non-crystalline InGaZnO4 formed by cooling at 270 kelvin per picosecond, Zn atom (with a share of the trapped electrons; neighbours O at 1.97, 2.13 and 2.17 Å; nearest metal In at 2.63 Å; 1.83 Å from the defect) at an O vacancy holding one H (charge -1; as H on metal; the missing O was bonded to 2 In, 1 Ga and 1 Zn; nearest metals Zn at 1.8 Å, In at 1.8 Å, Ga at 1.9 Å, In at 2.7 Å and Ga at 3.3 Å) by r2SCAN (remark: not checked against measurements; a learned potential made the glass; it may ionize in a larger cell; metals trap two of the electrons, and in HSE06 such forms are almost never as stable as charge +1; includes a lasting rearrangement of the glass; without the cell's charged background, about 0.2 eV higher per unit of positive charge; with the core hole its sign may differ) => initial-state chemical shift of the Zn 1s binding energy from its mean in the defect-free film 0.52 eV, initial-state contribution to the Zn 1s binding energy shift, referenced to the same atom with no defect present 0.17 eV